{"compound": "rearranged form of bare C54-TiSi2(001), after adsorbing 11.5 O per nm²", "system": "removal of one surface atom as Ti(g), 1.57 nm² cell", "method": "rev-vdW-DF2//r2SCAN+rVV10", "remark": "not checked against measurements; a rebuilt layer, which a real surface needn't reach; an upper bound; r2SCAN+rVV10's magnetism here may be an artefact", "removal energy (at the easiest site found, with any ligands taken from the surface) [eV]": 6.85}
{"compound": "initially bare Ir(100), after adsorbing 13.6 Cl per nm²", "system": "removal of one surface atom as IrCl(g), 1.18 nm² cell", "method": "rev-vdW-DF2//r2SCAN+rVV10", "remark": "not checked against measurements; a rebuilt layer, which a real surface needn't reach; an upper bound", "removal energy (at the easiest site found, with any ligands taken from the surface) [eV]": 5.81}
{"compound": "pristine 4H-SiC(112̄0) slab after HF adsorption at 0.9 per nm²", "system": "removal of one surface atom as SiF(g), cell area 1.07 nm²", "method": "HSE06//r2SCAN+rVV10", "remark": "not checked against measurements; an upper bound", "removal energy (at the easiest site found, with any ligands taken from the surface) [eV]": 8.94}
{"compound": "H-covered Ag(111) at a coverage of 3.5 H atoms/nm², starting from the clean surface", "system": "removal of one surface atom as Ag(g), cell area 0.86 nm²", "method": "RPBE//r2SCAN+rVV10", "remark": "not checked against measurements; an upper bound", "removal energy (at the easiest site found, with any ligands taken from the surface) [eV]": 2.43}
{"compound": "Br-covered Al(100) at a coverage of 6.3 Br atoms/nm², starting from the clean surface", "system": "removal of one surface atom as AlBr3(g), cell area 1.27 nm²", "method": "RPBE//r2SCAN+rVV10", "remark": "not checked against measurements; a rebuilt layer, which a real surface needn't reach; an upper bound", "removal energy (at the easiest site found, with any ligands taken from the surface) [eV]": 0.67}
{"compound": "Y₂O₃(111) (bixbyite phase, fluorinated, 3.1 μ-F/nm²) + 2.1 adsorbed HF/nm²", "system": "removal of one surface atom as H2O(g), cell area 1.94 nm²", "method": "RPBE//r2SCAN+rVV10", "remark": "not checked against measurements; an upper bound", "removal energy (at the easiest site found, with any ligands taken from the surface) [eV]": 0.88}
{"compound": "I-covered Si(100) at 1.7 I atoms/nm², starting from the clean p(2×2) buckled-dimer surface", "system": "removal of one surface atom as SiI2(g), cell area 1.18 nm²", "method": "rev-vdW-DF2//r2SCAN+rVV10", "remark": "not checked against measurements; an upper bound", "removal energy (at the easiest site found, with any ligands taken from the surface) [eV]": 5.06}
{"compound": "rearranged form of fluorinated rutile TiO2(110), with terminal F and bridging F, after replacing 3.5 O per nm² by 2 F each", "system": "removal of one surface atom as TiF4(g), 1.15 nm² cell", "method": "rev-vdW-DF2//r2SCAN+rVV10", "remark": "not checked against measurements; a rebuilt layer, which a real surface needn't reach; an upper bound; sensitive to the slab's thickness", "removal energy (at the easiest site found, with any ligands taken from the surface) [eV]": 2.84}
{"compound": "hydroxylated α-phase Al₂O₃(0001) with 15.3 bridging OH per nm², after replacing 5.1 OH per nm² with Br", "system": "removal of one surface atom as AlBr3(g), cell area 1.37 nm²", "method": "HSE06//r2SCAN+rVV10", "remark": "not checked against measurements; a rebuilt layer, which a real surface needn't reach; an upper bound", "removal energy (at the easiest site found, with any ligands taken from the surface) [eV]": 1.75}
{"compound": "4.9 H atoms nm⁻² on initially bare Si₀.₅Ge₀.₅(100) with p(2×2) buckled dimers", "system": "removal of one surface atom as GeH4(g), cell area 1.23 nm²", "method": "RPBE//r2SCAN+rVV10", "remark": "not checked against measurements; an upper bound; one random arrangement of the alloy", "removal energy (at the easiest site found, with any ligands taken from the surface) [eV]": 3.74}
{"compound": "Ge(100)-(2×1), with one H on each dimer atom, after adsorbing 1.6 O per nm²", "system": "removal of one surface atom as GeO(g), 1.28 nm² cell", "method": "rev-vdW-DF2//r2SCAN+rVV10", "remark": "not checked against measurements; a rebuilt layer, which a real surface needn't reach; an upper bound", "removal energy (at the easiest site found, with any ligands taken from the surface) [eV]": 3.23}
{"compound": "Cl-covered InP(110) at a coverage of 10.9 Cl atoms/nm², starting from the clean surface", "system": "removal of one surface atom as InCl(g), cell area 1.47 nm²", "method": "HSE06//r2SCAN+rVV10", "remark": "not checked against measurements; a rebuilt layer, which a real surface needn't reach; an upper bound", "removal energy (at the easiest site found, with any ligands taken from the surface) [eV]": 1.44}
{"compound": "HF-modified GaN(0001) (7.6 HF adsorbed per nm², top Ga initially 75% NH₂-capped and 25% NH₃-capped)", "system": "removal of one surface atom as GaF3(g), cell area 1.05 nm²", "method": "rev-vdW-DF2//r2SCAN+rVV10", "remark": "not checked against measurements; an upper bound; the polar slab has an unscreened field", "removal energy (at the easiest site found, with any ligands taken from the surface) [eV]": 7.12}
{"compound": "N-covered Ru(101̄0) at a coverage of 13.1 N atoms/nm², starting from the clean surface", "system": "removal of one surface atom as Ru(g), cell area 0.92 nm²", "method": "rev-vdW-DF2//r2SCAN+rVV10", "remark": "not checked against measurements; a rebuilt layer, which a real surface needn't reach; an upper bound; r2SCAN+rVV10's magnetism here may be an artefact", "removal energy (at the easiest site found, with any ligands taken from the surface) [eV]": 7.60}
{"compound": "F-covered ZrN(100) at a coverage of 9.5 F atoms/nm², starting from the clean surface", "system": "removal of one surface atom as ZrF(g), cell area 0.84 nm²", "method": "RPBE//r2SCAN+rVV10", "remark": "not checked against measurements; a rebuilt layer, which a real surface needn't reach; an upper bound; its electronic state is in doubt", "removal energy (at the easiest site found, with any ligands taken from the surface) [eV]": 6.81}
{"compound": "initially bare m-ZrO₂(1̄11) at an oxygen replacement density of 6.8 nm⁻², with 2 Br taking the place of each O", "system": "removal of one surface atom as ZrBr4(g), cell area 1.33 nm²", "method": "rev-vdW-DF2//r2SCAN+rVV10", "remark": "not checked against measurements; a rebuilt layer, which a real surface needn't reach; an upper bound", "removal energy (at the easiest site found, with any ligands taken from the surface) [eV]": 0.49}
{"compound": "HCl-covered tetragonal SrTiO₃(001), SrO-terminated, at 7.4 HCl per nm², starting from the bare surface", "system": "removal of one surface atom as SrCl2(g), cell area 1.21 nm²", "method": "HSE06//r2SCAN+rVV10", "remark": "not checked against measurements; a rebuilt layer, which a real surface needn't reach; an upper bound", "removal energy (at the easiest site found, with any ligands taken from the surface) [eV]": 3.11}
{"compound": "F-covered Cu(100) at a coverage of 11.8 F atoms/nm², starting from the clean surface", "system": "removal of one surface atom as CuF(g), cell area 1.01 nm²", "method": "r2SCAN+rVV10", "remark": "not checked against measurements; a rebuilt layer, which a real surface needn't reach; an upper bound", "removal energy (at the easiest site found, with any ligands taken from the surface) [eV]": 3.67}
{"compound": "I-covered W(110) at a coverage of 4.7 I atoms/nm², starting from the clean surface", "system": "removal of one surface atom as W(g), cell area 0.85 nm²", "method": "rev-vdW-DF2//r2SCAN+rVV10", "remark": "not checked against measurements; an upper bound", "removal energy (at the easiest site found, with any ligands taken from the surface) [eV]": 10.15}
{"compound": "S-covered Rh(100) at a coverage of 7.0 S atoms/nm², starting from the clean surface", "system": "removal of one surface atom as Rh(g), cell area 1.15 nm²", "method": "RPBE//r2SCAN+rVV10", "remark": "not checked against measurements; an upper bound; its electronic state is in doubt; r2SCAN+rVV10's magnetism here may be an artefact", "removal energy (at the easiest site found, with any ligands taken from the surface) [eV]": 6.11}
{"compound": "O-covered Nb(110) at a coverage of 9.8 O atoms/nm², starting from the clean surface", "system": "removal of one surface atom as Nb(g), cell area 0.92 nm²", "method": "rev-vdW-DF2//r2SCAN+rVV10", "remark": "not checked against measurements; an upper bound", "removal energy (at the easiest site found, with any ligands taken from the surface) [eV]": 7.05}
{"compound": "F-bearing a-HfO₂ + 5.0 HF(ads)/nm² in a rearranged geometry", "system": "removal of one surface atom as HfF4(g), cell area 1.20 nm²", "method": "r2SCAN+rVV10", "remark": "not checked against measurements; a rebuilt layer, which a real surface needn't reach; an upper bound; one patch of a glass that a learned potential made", "removal energy (at the easiest site found, with any ligands taken from the surface) [eV]": 3.30}
{"compound": "rutile GeO₂ with 5.6 substitutions per nm² (2 F for one O) on its originally clean (110) facet", "system": "removal of one surface atom as GeF4(g), cell area 1.07 nm²", "method": "HSE06//r2SCAN+rVV10", "remark": "not checked against measurements; an upper bound; sensitive to the slab's thickness", "removal energy (at the easiest site found, with any ligands taken from the surface) [eV]": 3.18}
{"compound": "α-quartz SiO₂(0001) slab with 4.9 HF adsorbed per nm² of its initially bare, Si–O–Si-bridged face", "system": "removal of one surface atom as H2O(g), cell area 1.44 nm²", "method": "r2SCAN+rVV10", "remark": "not checked against measurements; a rebuilt layer, which a real surface needn't reach; an upper bound", "removal energy (at the easiest site found, with any ligands taken from the surface) [eV]": 1.51}